First-principles data

HSE06 on r²SCAN+rVV10 geometries run on 4-layer GaSe slab in the AbbA/CaaC/AbbA/BaaB stacking order, sites lettered from the bottom, anions in capitals (remark: not checked against measurements) finished: change in average atomic-site electrostatic potential from layer 1 to layer 2 (numbered from the bottom up) = 23.7 mV, change in average atomic-site electrostatic potential from layer 2 to layer 3 (numbered from the bottom up) = -16.1 mV, change in average atomic-site electrostatic potential from layer 3 to layer 4 (numbered from the bottom up) = -8.4 mV
DFT-LDA run on 5-layer stack of InSe in AbbA CaaC BccB CaaC AbbA stacking, sites lettered from the bottom, anions in capitals (remark: not checked against measurements) finished: change in average atomic-site electrostatic potential from layer 1 to layer 2 (numbered from the bottom up) = 35.2 mV, change in average atomic-site electrostatic potential from layer 2 to layer 3 (numbered from the bottom up) = 18.5 mV, change in average atomic-site electrostatic potential from layer 3 to layer 4 (numbered from the bottom up) = -18.5 mV, change in average atomic-site electrostatic potential from layer 4 to layer 5 (numbered from the bottom up) = -35.2 mV
HSE06 on r²SCAN+rVV10 geometries run on a 4-layer stack of GaS in AbbA BccB AbbA BaaB stacking, sites lettered from the bottom, anions in capitals (remark: not checked against measurements) finished: change in average atomic-site electrostatic potential from layer 1 to layer 2 (numbered from the bottom up) = 0.2 mV, change in average atomic-site electrostatic potential from layer 2 to layer 3 (numbered from the bottom up) = 7.6 mV, change in average atomic-site electrostatic potential from layer 3 to layer 4 (numbered from the bottom up) = -7.3 mV
optB86b-vdW run on a 6-layer stack of MoS2 in AbA BcB AbA BcB CaC BcB stacking, sites lettered from the bottom, anions in capitals (remark: not checked against measurements) finished: change in average atomic-site electrostatic potential from layer 1 to layer 2 (numbered from the bottom up) = -48.6 mV, change in average atomic-site electrostatic potential from layer 2 to layer 3 (numbered from the bottom up) = 56.7 mV, change in average atomic-site electrostatic potential from layer 3 to layer 4 (numbered from the bottom up) = -58.3 mV, change in average atomic-site electrostatic potential from layer 4 to layer 5 (numbered from the bottom up) = -57.9 mV, change in average atomic-site electrostatic potential from layer 5 to layer 6 (numbered from the bottom up) = 48.6 mV
optB86b-vdW run on stack of α-In2Se3 (fourfold side up), α-In2Se3 (fourfold side down) and α-In2Se3 (fourfold side down) (bottom to top) in AcBbA CaAbC BcCaB stacking, sites lettered from the bottom, anions in capitals (remark: not checked against measurements; rough, as the gap is nearly or fully closed) finished: change in average atomic-site electrostatic potential from layer 1 to layer 2 (numbered from the bottom up) = 176.0 mV, change in average atomic-site electrostatic potential from layer 2 to layer 3 (numbered from the bottom up) = -778.4 mV